First-principles data

SiO2 (space group No. 15), uniaxial [001] strain of +1.6%, laterally clamped by DFT-PBEsol → mean electron mass 0.55 electron masses [measured: SiO2 (amorphous): electron mass 0.5 m_e (film, tunnelling effective mass, thermally grown thin oxide, Fowler-Nordheim tunnelling)]
Al2GaN3 (space group No. 8), biaxial ε∥ = -0.5%, (001) plane by DFT-PBE → mean electron mass 0.26 electron masses
Al4CdO7 (space group No. 15), uniaxial strain ∥ [100]: +2.4% by DFT-PBEsol → mean electron mass 0.40 electron masses
ZnHgS2 (space group No. 186) by GLLB-SC → mean electron mass 0.11 electron masses
SnGeO3 (space group C2/m) by r²SCAN+D3(BJ) (remark: doubtful) → mean electron mass 0.34 electron masses
GaIn3Se3S (space group No. 156), under an applied pressure of 8 GPa by PBEsol+D3 → mean electron mass 0.30 electron masses
Tl9Sb2AsS9 (space group P3m1), +3% biaxial strain in the (11-20) plane, other dimensions held by RPBE (remark: doubtful) → mean electron mass 0.47 electron masses
GaIn2BAs4 (space group No. 82) by AM05 → mean electron mass 0.04 electron masses
Ti3ZrO8 (space group P-4m2) by DFT-PBEsol (remark: doubtful) → mean electron mass 0.79 electron masses
Ta2LiNaO6 (space group No. 146), biaxial ε∥ = -2%, (10-10) plane by DFT-PBE (remark: doubtful) → mean electron mass 0.78 electron masses
SiGe5N8 (space group No. 6), biaxial ε∥ = +1.5%, (010) plane by DFT-PBEsol → mean electron mass 0.27 electron masses
kalsilite (KAlSiO4) (space group P63) by DFT-PBEsol → mean electron mass 0.48 electron masses
In2O3 (space group Pbcn), +1% biaxial strain in the (001) plane by DFT-PBE → mean electron mass 0.12 electron masses [measured: unstrained In2O3 (Ia-3): electron mass 0.3 m_e (density-of-states)]
Ga3PAs2 (space group No. 9) by DFT (r2SCAN) → mean electron mass 0.08 electron masses
TiAl2SrO6 (space group No. 155) by DFT-PBEsol → mean electron mass 1.39 electron masses
Pb2TiSnO6 (space group Pmm2), +1.12% shear strain between [100] and [001] by DFT-PBEsol → mean electron mass 0.65 electron masses
AlInCdO4, 2D form by TPSS → mean electron mass 0.21 electron masses
Sn2GeSiO8 (space group I-4) by DFT-PBE → mean electron mass 0.23 electron masses
Al3GaZn2O8 (space group No. 8), biaxial ε∥ = -1.5%, (001) plane by DFT-PBE → mean electron mass 0.30 electron masses
PdCs2F6 (space group No. 225) by DFT (LDA) → mean electron mass 2.42 electron masses
GeSi2 (space group No. 12), biaxial ε∥ = -1.5%, (001) plane by DFT-PBEsol (remark: doubtful: the gap is so narrow that the bands may be inverted) → mean electron mass 0.26 electron masses
PbZnI4 (space group P3m1) by PBE+D3(BJ) → mean electron mass 0.46 electron masses
TaBiSr2O6 (space group No. 25), under an applied pressure of 2 GPa by vdW-DF2 → mean electron mass 1.70 electron masses
PtMgSr3O6 (space group No. 167) by revPBE → mean electron mass 2.92 electron masses
rock-salt NaBr by DFT (r2SCAN) → mean electron mass 0.33 electron masses
ScInO3 (space group No. 194), lattice parameters set to InGaO3 values by DFT-PBE → mean electron mass 0.33 electron masses
Cd4P6ICl (space group No. 5) by vdW-DF-cx → mean electron mass 0.31 electron masses
Zn2SSe (space group P3m1), +2.25% biaxial strain in the (0001) plane, other dimensions held by DFT-PBEsol → mean electron mass 0.13 electron masses
AlGaO3 (space group No. 161), biaxial ε∥ = -0.5%, (0001) plane by PW91 → mean electron mass 0.35 electron masses
ZnCd2F6 (space group No. 164) by WC → mean electron mass 0.38 electron masses
H2O (space group No. 102), uniaxial strain ∥ [001]: +1.2% by DFT (LDA) → mean electron mass 0.42 electron masses
Sn2CaBaO6 (space group No. 44) by RPBE → mean electron mass 0.34 electron masses